First-principles data

Compound, Case, Functional, Remark, Result
Pca2_1 ZrO2 (111) slab in vacuum (5 cation layers), "c as the polar axis, uptake of 2 H2O per surface plus transfer of 1 H⁺ from the positive to the negative surface, cell area 46 Å²", r²SCAN+rVV10, not checked against measurements, "γ_surf (mean of both faces, relative to the crystal and free H2O at 0 K) 0.43 J/m2; ΔE vs. bulk m-phase (P21/c) and free H2O at 0 K 158.4 meV per cation; relative energy of the parent bulk polymorph, referenced to bulk monoclinic P21/c 34.8 meV per cation; H2O uptake energy per cell with respect to the clean slab (negative values favor uptake) -6.603 eV"
a free-standing (100) film of 8 cation layers cut from tetragonal (P42/nmc) HfO2, "indexed on a 3.6 × 3.6 × 5.2 Å cell, with 1 × (3 O replaced by 2 N) on each face per 37 Å² cell", LDA on r²SCAN+rVV10 geometries, not checked against measurements; it may have no barrier to the lower form; only metastable, "γ_surf (mean of both faces, relative to the crystal and free NH3 and H2O at 0 K) 3.68 J/m2; relative energy ΔE with the bulk m-phase (P21/c) and isolated NH3 and H2O at 0 K as reference states 1170.6 meV per cation; magnitude of the vacuum-level offset between the two faces 0.00 eV"